Simulation summary

amorphous InGaZnO4 of low density (5.53 g/cm³), O atom (bonded to 3 Ga; 2.75 Å from the defect) at an O vacancy (charge +2; the missing O was bonded to 2 Ga and 2 Zn; nearest metals Zn at 2.1 Å, Ga at 2.3 Å, Ga at 2.4 Å, Zn at 2.4 Å and Ga at 2.9 Å); LAK on r2SCAN geometries (remark: such values missed their lab check; a learned potential made the glass); ¹⁷O quadrupolar coupling constant C_Q: 5.43 MHz
amorphous In-Ga-Zn oxide (In:Ga:Zn = 2:1:1), O atom (bonded to 3 In at 2.07 to 2.19 Å), defect-free, quenched sample 5; HSE06 on r2SCAN geometries (remark: such values missed their lab check; a learned potential made the glass); ¹⁷O quadrupolar coupling constant C_Q: 5.25 MHz